Calculated properties

With transition-state theory on HSE06-D3(BJ)//r²SCAN+rVV10, we obtain for the reaction [C2H3O2]* + HfCl4 → Cl* + [C2H3O2]HfCl3 at a full inhibitor layer of acetic acid (bound by AcOH + OH* → C2H3O2* + H2O; 3.4 per nm²), less one molecule per cell, on amorphous SiO2 with 4.1 OH/nm² (cell footprint 1.45 nm², gas pressure set to 10 Pa) (remark: not checked against measurements; one patch of a glass that a learned potential made; the slab has a lower form; with estimated vibrations) a log10(net TOF / s⁻¹) at 150 °C, without competing reactions of -5.1, a log10(net TOF / s⁻¹) at 250 °C, without competing reactions of -3.3 and a log10(net TOF / s⁻¹) at 350 °C, without competing reactions of -2.9.
Calculations on the reaction EtOH → C2H5O* + H* (by C-H scission; EtOH = ethanol) on bare Ru(0001) (1.01 nm² cell, gas at 10 Pa) with transition-state theory on rev-vdW-DF2//r²SCAN+rVV10 (remark: this method missed its lab check on sticking probabilities; assumes that the H is carried off) yield a log10(net TOF / s⁻¹) at 150 °C, without competing reactions of 3.5, a log10(net TOF / s⁻¹) at 250 °C, without competing reactions of 2.8, a log10(net TOF / s⁻¹) at 350 °C, without competing reactions of 2.3 and a log10(net TOF / s⁻¹) at 450 °C, without competing reactions of 2.0.
Calculations on the reaction Mo(CO)6 → Mo(CO)5* + CO at a full inhibitor layer of ethanol (bound by EtOH + OH* → C2H5O* + H2O; 5.4 per nm²) on amorphous Al2O3 with 7.2 OH per nm² (1.11 nm² cell, gas at 10 Pa) with transition-state theory on HSE06-D3(BJ)//r²SCAN+rVV10 (remark: not checked against measurements; a higher saddle may lie on the way; a surface atom is drawn up, over an unknown barrier; an unconfirmed saddle; one patch of a glass that a learned potential made; the slab has a lower form; with estimated vibrations) yield a log10(net TOF / s⁻¹) at 150 °C, without competing reactions of -30.2, a log10(net TOF / s⁻¹) at 250 °C, without competing reactions of -24.5 and a log10(net TOF / s⁻¹) at 350 °C, without competing reactions of -20.6.
Calculations on the reaction O-H* + Hf(NMe2)4 → O-Hf(NMe2)3* + HNMe2 (Hf(NMe2)4 = tetrakis(dimethylamido)hafnium) at a full inhibitor layer of trichloro(propyl)silane (bound by Si(nPr)Cl3 + H* → SiC3H7Cl2* + HCl; 2.5 per nm²) on amorphous HfO2 with 6.7 OH/nm² (cell footprint 1.19 nm², gas pressure set to 10 Pa) with transition-state theory on HSE06-D3(BJ)//r²SCAN+rVV10 (remark: not checked against measurements; a higher saddle may lie on the way; a surface atom is drawn up, over an unknown barrier; an unconfirmed saddle; one patch of a glass that a learned potential made; other bonds change too; the separated products may be too high; with estimated vibrations) yield a log10(net TOF / s⁻¹) at 150 °C, without competing reactions of -19.2, a log10(net TOF / s⁻¹) at 250 °C, without competing reactions of -16.8 and a log10(net TOF / s⁻¹) at 350 °C, without competing reactions of -15.2.
Calculations on the reaction O-[C3H9Si]* + MoCl5 → O-MoCl4* + [C3H9Si]Cl at a full inhibitor layer of (dimethylamino)trimethylsilane (bound by SiMe3(NMe2) + H* → SiC3H9* + C2H7N; 2.0 per nm²), less one molecule per cell, on β-Si3N4(0001) surface terminated with 6.0 OH nm⁻² and 6.0 NH nm⁻² (cell footprint 1.50 nm², gas pressure set to 10 Pa) with transition-state theory on optB88-vdW//r²SCAN+rVV10 (remark: not checked against measurements; an unconfirmed saddle; the slab has a lower form; with estimated vibrations) yield a log10(net TOF / s⁻¹) at 250 °C, without competing reactions of -17.3, a log10(net TOF / s⁻¹) at 400 °C, without competing reactions of -13.0 and a log10(net TOF / s⁻¹) at 550 °C, without competing reactions of -10.7.
With transition-state theory on rev-vdW-DF2//r²SCAN+rVV10, we obtain for the reaction Ta(NtBu)(NMe2)3 → Ta(NtBu)(NMe2)2* + NMe2* (Ta(NtBu)(NMe2)3 = (tert-butylimido)tris(dimethylamido)tantalum) at a full inhibitor layer of (dimethylamino)trimethylsilane (bound by SiMe3(NMe2) → SiC5H14N* + ½ H2; 2.0 per nm²) on bare W(110) surface (cell footprint 1.48 nm², gas pressure set to 10 Pa) (remark: not checked against measurements; the inhibitors move aside, over an unknown barrier; the product can fall back, so it assumes a further step that takes 1 s; with estimated vibrations) a log10(net TOF / s⁻¹) at 150 °C, without competing reactions of -38.7, a log10(net TOF / s⁻¹) at 250 °C, without competing reactions of -34.9 and a log10(net TOF / s⁻¹) at 350 °C, without competing reactions of -32.4.